{"compound": "otherwise H-passivated Ge(110) surface", "system": "reaction H2S(g) → SH* + H* (dissociative adsorption) at two bonded surface atoms (bare Ge and bare Ge), surface cell area 1.36 nm²", "method": "r²SCAN+rVV10", "length of the new S-Ge bond in the product [Å]": 2.26, "length of the new H-Ge bond in the product [Å]": 1.54}